First-principles data

clean m-HfO2(-111), N atom (bonded to 3 C, and to Hf of the surface) of intact adsorbed NMe3, coverage 0.76 per nm²
functional: r2SCAN ΔSCF on r2SCAN+rVV10 geometries
remark: not checked against measurements
core-level N 1s binding-energy shift (relative to N bonded to 3 C in gaseous NMe3): 0.78 eV
initial-state part of the N 1s shift (relative to N bonded to 3 C in gaseous NMe3): 2.37 eV
final-state (screening) part of the N 1s shift (relative to N bonded to 3 C in gaseous NMe3): -1.59 eV

Si3N4 on the polar faces of Al0.25Ga0.75N, N atom (bonded to 2 Si at 1.60 to 1.64 Å with an angle of 131°; 1.8 Å from the defect's centre; 3.7 Å into the amorphous Si3N4 from the interface at the N face (000-1) of Al0.25Ga0.75N) at an N vacancy (charge -1; 2.3 Å into the amorphous Si3N4 from the interface at the N face (000-1) of Al0.25Ga0.75N) in a stack
functional: PBEsol ΔSCF on HSE06 geometries
remark: atoms' shifts narrowly missed their lab check; one small model of the interface; includes a wider rearrangement of the stack; a bond of the stack has broken; a lower structure may be missing; includes this model's interface dipole
core-level N 1s binding-energy shift (relative to the mean line inside the Al0.25Ga0.75N without the defect): -1.64 eV
initial-state part of the N 1s shift (relative to the mean line inside the Al0.25Ga0.75N without the defect): -2.08 eV
final-state (screening) part of the N 1s shift (relative to the mean line inside the Al0.25Ga0.75N without the defect): 0.44 eV

amorphous InGaZnO4 bearing 6.9 OH groups per square nanometer, N atom (in C8H19N2Ta; bonded to C and Ta) of the adsorbed product of the step O-H* + O-Ta(NtBu)(NEt2)2* → (O)2Ta(NtBu)(NEt2)* + HNEt2 (earlier: Ta(NtBu)(NEt2)3 binds at O-H and loses NEt2 as HNEt2), coverage 0.86 per nm²
functional: PBEsol ΔSCF on r2SCAN+rVV10 geometries
remark: not checked against measurements; one small patch, and a learned potential made the glass; the surface is metastable, as it has a lower form; the product may have lower forms
core-level N 1s binding-energy shift (relative to N bonded to C and Ta in gaseous Ta(NtBu)(NEt2)3): -0.81 eV

hydroxylated hexagonal La2O3(0001), with 10.0 OH per nm², N atom (in C4H12N2Zr; bonded to 2 C and Zr; one of 2 alike) of the adsorbed product of the step O-H* + O-Zr(NMe2)3* → (O)2Zr(NMe2)2* + HNMe2 (earlier: Zr(NMe2)4 binds at O-H and loses NMe2 as HNMe2), coverage 0.83 per nm²
functional: PBEsol ΔSCF on r2SCAN+rVV10 geometries
remark: not checked against measurements; one of several forms of this termination; the surface is metastable, as it has a lower form; the product may have lower forms; a little less sure, as it converged slowly
core-level N 1s binding-energy shift (relative to N bonded to 2 C and Zr in gaseous Zr(NMe2)4): -1.98 eV